## Bi2O3 (Pbca)
r²SCAN results
ε_elec from r2SCAN: 5.47